DFT results

r2SCAN+D3(BJ) run on TaMo3S7Se (space group P3m1), As incorporated on the Se sublattice, 1 out of 4 finished: substitution energy E_sub = 1.6 eV
DFT (PBEsol) run on Zr3Co2Cu (space group P4/mmm) finished: lowest zone-center optical phonon frequency (negative if imaginary) = 47.98 cm⁻¹
HISS run on Sr2MgAu3Ga4 (space group P-4m2), neutral native Mg interstitial, simulation box of 30 atoms finished: electronic density of states near the Fermi level (within about 0.4 eV) = 0.374 states/eV per atom
HSE12s run on Mn3Fe4 (space group R3), Ru incorporated on the Fe sublattice (site 2 of 2), 1 out of 20 finished: electronic density of states near the Fermi level (within about 0.4 eV) = 0.421 states/eV per atom, spin polarization around the Fermi energy = -42.46 %, total spin magnetic moment of the cell = 119.3 Bohr magnetons, largest atomic spin magnetic moment = 4.088 Bohr magnetons
optB88-vdW run on Sr5Pb3F (space group Fmmm), Sb incorporated on the Pb sublattice (9-fold site), 1 out of 12 finished: electronic density of states near the Fermi level (within about 0.4 eV) = 0.533 states/eV per atom
PET-MAD-S 1.6 (machine-learned potential) run on Hf2ZrVN4(11-20) slab (space group R3m), 6.3 Å thick finished: surface formation energy = 2.6 J/m^2
HSEsol run on MgRu2Ge2 (space group I4/mmm), Mn incorporated on the Mg sublattice, 1 out of 5 finished: electronic density of states near the Fermi level (within about 0.4 eV) = 0.198 states/eV per atom, spin polarization around the Fermi energy = -5.73 %, total spin magnetic moment of the cell = 4.903 Bohr magnetons, largest atomic spin magnetic moment = 4.747 Bohr magnetons
DFT (PBEsol) run on LaMnSbO6 (space group P312), neutral native O interstitial, simulation box of 27 atoms finished: total spin magnetic moment of the cell = 9 Bohr magnetons, largest atomic spin magnetic moment = 2.486 Bohr magnetons
rVV10 run on NbSn2Se3S3 (space group Cm) finished: heat of formation = -0.6 eV per atom
vdW-DF3-opt2 run on Hf2S3, (010) film, about 11 Å thick, with Se for the outermost S finished: workfunction = 4.3 eV
DFT (LDA) run on InB4N4P (space group R3m), neutral N-on-P antisite, 40-atom cell, from the pure elements (remark: doubtful: it includes the strain energy of another functional's geometry) finished: E_f = -1.5 eV
hybrid DFT (HSE06) run on BaAg3Sn(100) slab (space group I4mm), 7.4 Å thick finished: workfunction = 3.6 eV
PBEsol+SOC run on CeSbTe(100) slab (space group P4/nmm), 8.6 Å thick finished: calculated energy band gap = 0.0 eV
HSEsol run on PbSnSe2, neutral Pb-on-Sn antisite in a sheet, 36-atom cell (remark: doubtful) finished: conduction band minimum below the vacuum level = 4.8 eV
MS-B86bl run on Zn2TiO4 (space group Fd-3m) finished: calculated largest spacing between adjacent energy levels near the Fermi level = 3.634 eV, calculated highest occupied to lowest unoccupied eigenvalue gap = 3.634 eV [observed: optical gap = 3.44 eV (cubic inverse spinel, direct Tauc plot, phase assigned within multiphase powder, diffuse reflectance Tauc plot)]
DFT (PBEsol) run on Y2Rh3Si (space group R-3m), neutral B interstitial, 24-atom cell finished: electronic density of states near the Fermi level (within about 0.4 eV) = 0.480 states/eV per atom
hybrid DFT (HSE06) run on vacancy-ordered double perovskite Rb2TiBr6, Sb incorporated on the Ti sublattice, 1 out of 4 (remark: doubtful: it includes the strain energy of another functional's geometry) finished: substitution energy E_sub = 4.1 eV
PET-OMat-S (machine-learned potential) run on CuAgCr2Sn2Se8 (space group Imm2) finished: speed of sound (shear waves, polycrystal) = 2.058 km/s, θD from the mean sound velocity = 239.7 K
r2SCAN-L run on Sc4S3 (space group Cmmm) finished: electronic density of states near the Fermi level (within about 0.4 eV) = 0.574 states/eV per atom
DFT (PBEsol) run on HgSnBi2(110) slab (space group Fm-3m), 8.1 Å thick finished: workfunction = 4.0 eV
DFT (r2SCAN) run on CaFe4Sb12 (space group Im-3), As incorporated on the Sb sublattice, 1 out of 24 finished: electronic density of states near the Fermi level (within about 0.4 eV) = 0.429 states/eV per atom, spin polarization around the Fermi energy = -80.74 %, total spin magnetic moment of the cell = 3.979 Bohr magnetons, largest atomic spin magnetic moment = 0.855 Bohr magnetons
vdW-DF-cx run on ordered TiS0.5Te1.5 (space group Pm) finished: electronic density of states near the Fermi level (within about 0.4 eV) = 0.486 states/eV per atom
MGGAC run on Y2NiIn(110) slab (space group P4/mmm), 12.0 Å thick finished: electronic density of states near the Fermi level (within about 0.2 eV) = 0.644 states/eV per atom
hybrid DFT (HSE06) run on IrRhCoCu(11-20) slab (space group P3m1), 6.6 Å thick (remark: doubtful: it includes the strain energy of another functional's geometry) finished: surface formation energy = 2.1 J/m^2
DFT (r2SCAN) run on Ni2Pt2Al5Si3 (space group Fmm2) finished: heat of formation = -0.7 eV per atom
DFT (PBEsol) run on MgAgCl3(001) slab (space group P21/m), 17.7 Å thick finished: surface formation energy = 0.1 J/m^2
hybrid DFT (HSE06) run on chalcopyrite CdSiAs2 (space group I-42d), Ca substituting for Cd, 1 in 8 finished: calculated largest spacing between adjacent energy levels near the Fermi level = 1.448 eV, calculated highest occupied to lowest unoccupied eigenvalue gap = 1.448 eV [observed: undoped CdSiAs2 (chalcopyrite, I-42d): band gap = 1.6 eV (298 K)]
DFT (r2SCAN) run on ScAuGa (space group P63/mmc), (11-20) surface, 8.8 Å film finished: mean nearest-neighbour distance = 2.660 Å, geometric slab thickness excluding atomic radii = 7.069 Å, shortest interatomic distance = 2.502 Å
MACE-MPA-0 (machine-learned potential) run on CoNiInSb (space group P21) finished: cell volume per atom = 16 Å³/atom
DFT (r2SCAN) run on CsCuF3 (space group P4/mbm) finished: unit cell dimension a = 6.398 Å, unit-cell parameter c = 3.971 Å, density ρ = 5.178 g/cc, mean nearest-neighbour distance = 2.119 Å, shortest interatomic distance = 1.857 Å
N12 run on ZrAuAl (space group F-43m) finished: B0 = 125 GPa
hybrid DFT (HSE06) run on Ca2RuSi2(010) slab (space group C2/m), 6.4 Å thick finished: calculated energy band gap = 0.0 eV